DFT results

| Crystal | System | Theory | Shortest nonbonded distance from adsorbate H to surface Hf [Å] | Largest change in C-H bond length on adsorption [Å] |
|---|---|---|---|---|
| CH4 adsorbed on hydroxylated monoclinic HfO2(-111), with 2.3 terminal OH, 2.3 bridging OH and 2.3 H2O per nm² | coverage 0.76 per nm², intact | r2SCAN+rVV10 | 2.77 | 0.007 |